Crystal	Symmetry	System	Functional	Result
Ba2RhH5	Pmn21	-	DD-r2SCANH with spin-orbit coupling	theoretical band gap 1.57 eV
orthorhombic CsCd2AlTe4	C2221	-	r2SCAN	net magnetic moment μ 0.00 μB/atom
orthorhombic K2NaGaP2	Ibam	-	rev-vdW-DF2	net magnetic moment μ 0.00 μB/atom
monoclinic Rb2NbSCl5	Cm	-	r2SCANh	theoretical band gap 2.96 eV
hexagonal Ta3C2	P63/mmc	-	r2SCAN	G-modulus 164 GPa; Young's modulus (Y) 413 GPa
trigonal U2Pt5In4	P-3m1	nonmagnetic calculation	r2SCAN	ΔEf -0.53 eV atom⁻¹
rhombohedral Gd6TeO12	R-3	-	r2SCAN	calculated density 7.78 g/cm³; E_coh 6.47 eV atom⁻¹
monoclinic Ag3Ti2F14	C2/m	-	r2SCAN+U	theoretical min. direct gap 0.48 eV